1. Ti2Al2GeO9 [C2/m, #12], neutral lithium interstitial (Li_{i}), 56-atom cell: DFT-HSE06 largest host-atom relaxation distance 0.311 Å